We ran derived from a calculation of masses (PBEsol's bands fitted to HSE06's, with spin-orbit coupling) on TlCl (thallium(I) chloride) (Cmcm) and found that its HSE06 limited electron DOS mass is 0.56 m_0.